First-principles data

the gas-phase reaction TeHMe → TeH + Me was studied in ωB97M(2)//PBE0-D3(BJ) (remark: spin-orbit coupling is treated only roughly), where its bond dissociation enthalpy at 298 K equals 225.2 kJ/mol.
the gas-phase electron-impact dissociative ionization CH2CN + e⁻ → N⁺ + CH2C + 2e⁻ (parent molecule: cyanomethyl radical) was studied in ωB97M-V//ωB97X-D3(BJ) (remark: not checked against measurements), where its thermochemical threshold energy at 0 K equals 20.90 eV.
Within r2SCAN+rVV10 on rev-vdW-DF2 geometries, an ordered monolayer of the phosphonic acid C10H6F17O3P (R-PO(OH)2 → RPO3H* + H*, R = 1H,1H,2H,2H-perfluorodecyl, H* on a surface anion) on clean (001) surface of monoclinic WO3 (remark: not checked against measurements; a small difference, which magnifies errors; at one density or more, protons moved, so the layer isn't quite the equation's product) is found to have a reaction energy per added molecule (on going from 1.84 to 3.69 per nm², negative if favourable) of -2.9 eV.
Within r2SCAN+rVV10, the reaction Hf(NEtMe)4 → HfC12H32N4* (in which the surface's N-Si bond parts; Hf(NEtMe)4 = tetrakis(ethylmethylamido)hafnium) on amorphous Si3N4 with surface densities of 4.3 NH2 and 4.3 NH per nm² (2.33 nm² periodic slab model) (remark: not checked against measurements; its edge-sharing tetrahedra may be unusually reactive; one patch of a glass that a learned potential made; other bonds change too; the slab has a lower form) is found to have a reaction energy (from the separated reactants to the adsorbed products, with the surface annealed) of -2.15 eV.
Within PBE0-D3(BJ)//ωB97X-D3(BJ), the gas-phase dissociation GaMe(NH3) → Ga(NH3) + CH3 (remark: not checked against measurements) is found to have a bond dissociation energy at 0 K of 2.53 eV.
The reaction Si-H* + HfCl4 → Si-Cl* + HfHCl3 on H/4H-SiC(0001) (one H on every first-layer Si) (10 Pa gas pressure, 0.98 nm² cell) was studied in transition-state theory on optB88-vdW//r2SCAN+rVV10 (remark: r2SCAN+rVV10 missed its lab check on sticking probabilities; on the hexagonally stacked one of this polytype's two terraces; other bonds change too), where its log10 of the net rate per site in s⁻¹, ignoring competing reactions (150 °C) equals -15.2, its log10 of the net rate per site in s⁻¹, ignoring competing reactions (250 °C) equals -12.4, its log10 of the net rate per site in s⁻¹, ignoring competing reactions (350 °C) equals -10.5 and its log10 of the net rate per site in s⁻¹, ignoring competing reactions (450 °C) equals -9.0.
the reaction CH4* → CH3* + H* on Si-terminated ZrSi2(021) (axes c < a < b) was studied in RPBE//rev-vdW-DF2 (remark: not checked against measurements), where its reaction energy (each species adsorbed separately) equals -0.40 eV.
Within r2SCAN meta-GGA, hydrogen at an interstitial site (H_i) in zinc-blende InP (F-43m) (N↑ − N↓ equivalent to 1 μB at q = 0 and 0 μB at q = -1, higher-lying local minimum at q = 0) (remark: one charge is never the lowest (negative U); from an extrapolated curve; such barriers missed their lab check, and real ones can be far lower) is found to have a classical capture barrier from the configuration-coordinate curves (electron capture at charge 0) of 0.00 eV, a Marcus capture barrier (electron capture at charge 0) of 0.02 eV, a classical capture barrier from the configuration-coordinate curves (hole capture at charge -1) of 0.00 eV and a Marcus capture barrier (hole capture at charge -1) of 0.02 eV.
Within RPBE//rev-vdW-DF2, the reaction 1.321 MoSi2(s) + MoF5(g) → 0.4643 Mo5Si3(s) + 5/4 SiF4(g) (remark: this method missed its lab check, putting depositions too far uphill) is found to have an electronic reaction energy of -4.70 eV, a reaction free energy with each gas at 1 bar (200 °C) of -4.63 eV, a reaction free energy with each gas at 1 bar (300 °C) of -4.62 eV and a reaction free energy with each gas at 1 bar (400 °C) of -4.61 eV.
the Mo(C6H6)2/H2 thermal ALD process for Mo on Mo(110) (doses: 10 Pa for 2 s then 100 Pa for 10 s, with 5 s purges) was studied in a mean-field microkinetic model on optB88-vdW//rev-vdW-DF2 (worse than guessing on published processes) (remark: this model missed its lab check; the model has no sink for the precursor's carbon, so any that stays limits growth; self-limited growth, with solid Mo2C favoured), where its net Mo growth per cycle (100 °C) equals 27 atoms/nm².
a perovskite SrTiO3 supercell of 4 formula units with 1 O replaced by N and another 1 by F (configuration: lowest-energy found, stress: none, space group: Pm, axes: pseudocubic (a ≤ b ≤ c)) was studied in PBEsol on r2SCAN+rVV10 geometries (remark: not checked against measurements; functionals give different space groups), where its mean Born effective charge of Sr along a equals 2.50 e, its mean Born effective charge of Sr along b equals 2.54 e, its mean Born effective charge of Sr along c equals 2.57 e, its mean Born effective charge of Ti along a equals 6.74 e, its mean Born effective charge of Ti along b equals 6.78 e and its mean Born effective charge of Ti along c equals 6.17 e.
An O atom (bonded to 2 In and 1 Ga; 2.83 Å from the defect) at an O vacancy holding two H (charge +2; as one H on metal and a hydroxyl; the missing O was bonded to 1 In and 3 Zn; nearest metals Zn at 1.7 Å, Zn at 2.2 Å, Zn at 2.2 Å, In at 2.5 Å and Zn at 3.0 Å) in amorphous In-Ga-Zn-O (In:Ga:Zn = 2:1:3) was studied in LAK on r2SCAN geometries (remark: such values missed their lab check; a learned potential made the glass), where its quadrupole coupling C_Q of ¹⁷O equals 2.66 MHz.